DFT results

Compound, Theory, Remark, Result
"amorphous SnO2–Ga2O3–In2O3 (71 mol% SnO2, 20.6 mol% Ga2O3, 8.4 mol% In2O3)", r²SCAN with HSE06's shift, a learned potential made the glass, index of refraction (n) for 633 nm light 2.020
amorphous Ga9As24Se11.4S55.6 (at.%), r²SCAN+D3, a learned potential made the glass, per-atom formation energy -0.150 eV/atom
amorphous (Al2O3)0.515(MgO)0.333(SiO2)0.152, r²SCAN+rVV10, a learned potential made the glass, ρ 3.056 g/cm3; Young's modulus (Y) 137 GPa; average cation coordination 4.55; average distance between bonded atoms 1.843 angstrom; energy of formation ΔE_f -3.15 eV/atom
amorphous (TiO2)0.753(Nb2O5)0.176(WO3)0.071, r²SCAN, a learned potential made the glass, DC dielectric constant 27.0
amorphous Si0.73Al0.27O0.693N0.781, r²SCAN with HSE06's shift, a learned potential made the glass, calculated optical gap E_opt from Tauc extrapolation 5.16 eV; index of refraction (n) for 633 nm light 1.819
amorphous (CaO)0.491(Al2O3)0.227(SiO2)0.282, r²SCAN+rVV10, a learned potential made the glass, ρ 2.915 g/cm3; Young's modulus (Y) 86.5 GPa; average cation coordination 4.97; average distance between bonded atoms 2.068 angstrom; energy of formation ΔE_f -3.24 eV/atom
amorphous Ge15Te55S30 (at.%), r²SCAN with HSE06's shift, a learned potential made the glass, index of refraction (n) for 1550 nm light 3.736
amorphous Si57C25B18 (mass density 2.584 g cm⁻³), r²SCAN+rVV10, a learned potential made the glass, Young's modulus (Y) 185 GPa; average distance between bonded atoms 2.033 angstrom; energy of formation ΔE_f 0.272 eV/atom; scalar pressure -2.2 GPa
amorphous Sb17Ge5Se58Te20, r²SCAN, a learned potential made the glass, DC dielectric constant 22.5
amorphous (Al2O3)0.495(Ta2O5)0.306(SiO2)0.198, r²SCAN with HSE06's shift, a learned potential made the glass, calculated optical gap E_opt from Tauc extrapolation 5.04 eV; index of refraction (n) for 633 nm light 1.810
amorphous (ZrO2)0.626(TiO2)0.257(Al2O3)0.117, r²SCAN+rVV10, a learned potential made the glass, ρ 4.719 g/cm3; Young's modulus (Y) 125 GPa; average cation coordination 5.89; average distance between bonded atoms 2.033 angstrom; energy of formation ΔE_f -3.49 eV/atom
amorphous (La2O3)0.504(Ta2O5)0.176(TiO2)0.319, r²SCAN with HSE06's shift, a learned potential made the glass, calculated optical gap E_opt from Tauc extrapolation 4.77 eV; index of refraction (n) for 633 nm light 2.110
amorphous Zr36Hf35Al29 oxide, r²SCAN, a learned potential made the glass, DC dielectric constant 18.8
amorphous Ti61La31Ta8 oxide, r²SCAN, a learned potential made the glass, DC dielectric constant 26.9
amorphous Ge33Te30Se37 (at.%), r²SCAN+rVV10, a learned potential made the glass, ρ 4.828 g/cm3; Young's modulus (Y) 19.8 GPa; mean number of nearest neighbours 2.67; average distance between bonded atoms 2.505 angstrom; energy of formation ΔE_f -0.0859 eV/atom
amorphous Si39Sr36Al15Sc10 oxide, a learned potential, -, ρ 3.412 g/cm3; number density n 68.66 atoms/nm³; mean coordination of the cations 5.266
amorphous (La2O3)0.429(WO3)0.471(TeO2)0.1, r²SCAN+rVV10, a learned potential made the glass, ρ 6.224 g/cm3; Young's modulus (Y) 55.5 GPa; average cation coordination 6.31; average distance between bonded atoms 2.310 angstrom; energy of formation ΔE_f -3.04 eV/atom
amorphous Ge15S40Te29Se16, r²SCAN+rVV10, a learned potential made the glass, ρ 4.027 g/cm3; Young's modulus (Y) 16.6 GPa; mean number of nearest neighbours 2.36; average distance between bonded atoms 2.394 angstrom; energy of formation ΔE_f -0.0604 eV/atom
amorphous Ga9Ge38Te19.6Se33.4 (at.%), a learned potential, -, ρ 4.928 g/cm3; number density n 34.80 atoms/nm³; mean number of nearest neighbours per atom 3.078
amorphous (B2O3)0.333(MgO)0.533(SiO2)0.133, r²SCAN, a learned potential made the glass, DC dielectric constant 6.20
amorphous Ge9As47Te44 (at.%), r²SCAN with HSE06's shift, a learned potential made the glass, index of refraction (n) for 1550 nm light 4.105
amorphous Ge6Sb29Se65 (at.%), r²SCAN with HSE06's shift, a learned potential made the glass, index of refraction (n) for 1550 nm light 3.126
amorphous (SiO2)0.75(Y2O3)0.25, r²SCAN, a learned potential made the glass, DC dielectric constant 9.67
amorphous N55Si45 (mass density 2.805 g cm⁻³), r²SCAN with HSE06's shift, a learned potential made the glass; this method failed a lab check: refractive index, index of refraction (n) for 633 nm light 2.155